HCHO* → HCO* + H* on Ru(0001) with 2.9 trimethylenemethane units per nm² preadsorbed, 1.02 nm² cell, tmm: trimethylenemethane
functional: r2SCAN+rVV10//rev-vdW-DF2
remark: the same calculation in rev-vdW-DF2 missed its lab check on clean surfaces' barriers; any barrier to entering the layer is left out
transition-state energy referenced to the vapor-phase reactant: -1.14 eV

OH-terminated α-cristobalite SiO2(101) with 4.9 single Si-OH groups per nm², band of the rock of CH3 bonded to N (the 2nd highest in wavenumber of 3 such; 3 modes per cell) at the reacting site after the step Mg-O-H* + Hf(NMe2)4 → Mg-O-Hf(NMe2)3* + HNMe2 (earlier: MgCp2 binds at O-H and loses Cp as CpH, then H2O replaces the grafted group's Cp with OH, releasing CpH), 1.6 nm² surface cell
functional: rev-vdW-DF2
remark: not checked against measurements; the product may have lower forms
out-of-plane IR intensity per cell: 3.1 km/mol

amorphous indium-gallium oxide (1:2 In:Ga), O atom (bonded to 1 In and 2 Ga; 3.89 Å from the defect) at interstitial H (charge +1; as a hydroxyl; nearest metals Ga at 2.6 Å, Ga at 2.6 Å, Ga at 2.7 Å, Ga at 3.1 Å and In at 3.3 Å)
functional: HSE06 on r2SCAN geometries
remark: such values missed their lab check; a learned potential made the glass; includes a lasting rearrangement of the glass
C_Q(¹⁷O): 5.39 MHz

mono-H-terminated Si(100)-(2×1) (one H bonded to each dimer atom), etch step (*Si)Si(OH)3 + H2O(g) + H2O(g) → *SiH + H2O(g) + Si(OH)4(g) (H2O breaking the last Si-Si back bond, with a second H2O as the proton's relay; once the site has reacted with 2 H2O), 1.18 nm² supercell
functional: transition-state theory on ωB97M-V//r2SCAN+rVV10
remark: r2SCAN+rVV10 missed its lab check on barriers; a higher saddle may lie on the way; the saddle may be that of another motion
log10 of the first-order rate constant in s⁻¹ for reaction of the adsorbed reactant at 25 °C: -8.2
log10 of the first-order rate constant in s⁻¹ for reaction of the adsorbed reactant at 250 °C: 0.6
log10 of the first-order rate constant in s⁻¹ for reaction of the adsorbed reactant at 600 °C: 5.2

monoclinic zirconium dioxide (space group P21/c), defect pair of Ca substituting for Zr and N substituting for O, charge +2, spin 1/2, on the O site with 3 Zr at a mean 2.09 Å, about C1 symmetry, nucleus: Zr with 7 O at 2.03 to 2.27 Å and 1 N at 2.58 Å, 2.58 Å from the atom with the most spin
functional: r2SCAN on HSE06 geometries
remark: the isotropic part lacks core polarization; in a test radical the isotropic part was over 25% off the all-electron value
Zr-91 spin-dipolar hyperfine constant A_dip (A∥ = A_iso + 2A_dip): -1.26 MHz

hydroxylated α-Al2O3(0001) slab carrying 15.3 bridging OH groups per square nanometer of surface, C atom (in C6H16HfN2; bonded to 3 H and N; one of 2 alike) of the adsorbed product of the step O-H* + O-Hf(NEtMe)3* → (O)2Hf(NEtMe)2* + HNEtMe (earlier: Hf(NEtMe)4 binds at O-H and loses NEtMe as HNEtMe), adsorbed at a surface density of 0.73 × 10¹⁴ per cm²
functional: r2SCAN ΔSCF on r2SCAN+rVV10 geometries
remark: not checked against measurements; the product may have lower forms
carbon 1s core-electron binding-energy shift relative to C bonded to 3 H and N in gaseous Hf(NEtMe)4, averaged over 4 such atoms: -1.14 eV
initial-state C 1s chemical shift relative to C bonded to 3 H and N in gaseous Hf(NEtMe)4, averaged over 4 such sites: -0.49 eV
final-state part of the C 1s binding-energy shift vs. the mean of 4 C atoms bonded to 3 H and N in gas-phase Hf(NEtMe)4: -0.65 eV

hydroxylated monoclinic HfO2(-111), with 2.3 terminal OH and 2.3 bridging OH per nm², band of the wag of H bonded to Hf and Si (mixed with the bend of SiH bonded to Hf and two O; bend of OH bonded to two Hf; the higher in wavenumber of 2 such; one mode per cell) at the reacting site after the step O-H* + SiH3(NSi2H6) → O-SiH3* + disilazane, 1.3 nm² cell
functional: r2SCAN+rVV10
remark: not checked against measurements; the product may have lower forms
out-of-plane IR intensity per cell: 0.1 km/mol

clean Cu(111), surface Cu atom (bonded to H and 9 Cu, and to Sb of the adsorbate; 0.1 Å above the adsorbate-free surface's top heavy atom; one of 2 alike) beside reacted SbH3 (split into H2Sb (on Cu) and H (on Cu)), adsorbed at a surface density of 1.14 × 10¹⁴ per cm²
functional: RPBE ΔSCF on r2SCAN+rVV10 geometries
remark: its lab check passed, but had no case like this; other products may be lower
EB(Cu 2p3/2) (EF = 0, calibrated to one experimental line): 932.99 eV
Cu 2p3/2 chemical shift referenced to the substrate's own Cu 2p3/2 line: 0.18 eV

ordered Hf0.5Zr0.5O2 (space group Pc), defect pair of N substituting for O and Si substituting for Hf, polar orthorhombic phase, Hf and Zr in alternate (001) planes, charge +2, at a 4-fold site of O, C1 symmetry, local vibrational mode: the highest of 4, mainly a stretch of O-N
functional: PBEsol at r2SCAN's lattice
remark: its lab check passed, but had no case like this
harmonic vibrational wavenumber: 1077 1/cm

β-Si3N4(0001) terminated with 6.0 NH2 and 6.0 NH groups per nm², reaction N-WF3(NH2)2* + NH3 → N-WF2(NH2)3* + HF (co-reactant's ligand exchange; following N-H* + WF6 → N-WF5* + HF and then N-WF5* + NH3 → N-WF4(NH2)* + HF and then N-WF4(NH2)* + NH3 → N-WF3(NH2)2* + HF; the grafted W is bonded to one N of the surface; one surface proton has also moved), cell area 1.50 nm²
functional: rev-vdW-DF2//r2SCAN+rVV10
remark: r2SCAN+rVV10 missed its lab check on barriers; a higher saddle may lie on the way; other bonds change too
Ea (from the adsorbed state): 0.91 eV
largest energy rise from any state to any later state along the reaction coordinate, including product desorption: 1.68 eV

bare (100)-oriented MgO surface, one impact of a neutral 35 eV Ar atom, normal incidence, aimed 0.1 Å from the highest atom (O), path passing 0.09 Å from O at the top and 0.10 Å from Mg 2.1 Å below the top, slab at 0 K, depth below the host's highest atom (negative above)
functional: r2SCAN molecular dynamics
remark: the total energy wasn't well conserved; one trajectory, not a mean
slab KE at t = 1 fs: 0.00 eV
slab KE at t = 6 fs: 0.00 eV
slab KE at t = 11 fs: 0.02 eV
slab KE at t = 16.3 fs: 1.07 eV
slab KE at t = 19.9 fs: 5.61 eV
slab KE at t = 23.9 fs: 10.41 eV

reaction Cu(P(CH3)3)(Cp)* → Cu(P(CH3)3)* + (Cp)* on Al/Cu-terminated θ-CuAl2(101)
functional: r2SCAN+rVV10//rev-vdW-DF2
remark: the same calculation in rev-vdW-DF2 missed its lab check; the saddle has no imaginary mode on a rigid slab
transition-state energy referenced to the vapor-phase reactant: -1.89 eV

CH3CH(CH3)OH(ads) → CH3CH(CH3)O(ads) + H(ads) on Ir(111) at a CH2CHCH2 precoverage of 2.9 nm⁻², supercell area of 1.03 nm²
functional: harmonic transition-state theory on r2SCAN+rVV10//rev-vdW-DF2
remark: the same calculation in rev-vdW-DF2 missed its lab check on clean surfaces' barriers; the layer rearranges into a higher form than its reference, and a lower one may exist; may be too fast, as any rise to the separated fragments isn't counted
log10(k1/s⁻¹), forward step, T = 200 °C: 8.5
log10(k1/s⁻¹), forward step, T = 300 °C: 9.2
log10(k1/s⁻¹), forward step, T = 400 °C: 9.7

amorphous indium-gallium oxide (3:1 In:Ga), O atom (bonded to 4 In; 3.80 Å from the defect) at interstitial H (charge +1; as a hydroxyl; nearest metals In at 2.4 Å, In at 2.6 Å, In at 2.6 Å, In at 2.8 Å and In at 2.9 Å)
functional: LAK on r2SCAN geometries
remark: such values missed their lab check; a learned potential made the glass
C_Q(¹⁷O): 1.62 MHz

aqueous cleavage of the Si-Si bond of SiH(OSiH3)(SiH3)-SiH3 (a cluster model of silicon's native oxide) by water (helped by NH3), 3 additional explicit water molecules, 1 M etchant, associative mechanism
functional: r2SCAN-D4/SMD//B3LYP-D4
remark: this method missed its lab check; the change with temperature is unreliable
log10 of the per-bond transition state theory rate in s⁻¹ at 80 °C in 1 M etchant: 3.7

inward diffusion of S at the Rh(100) surface, 1.7 S atoms/nm², from its most stable site on the surface to that 2.15 to 4.3 Å deep
functional: r2SCAN+rVV10 + harmonic transition-state theory on rescaled rev-vdW-DF2 geometries and vibrations
remark: not checked against measurements; the saddle leads to a state with a displaced host atom
log₁₀ k (T = 200 °C, k in s⁻¹): -41.0
log₁₀ k (T = 300 °C, k in s⁻¹): -31.6
log₁₀ k (T = 400 °C, k in s⁻¹): -25.0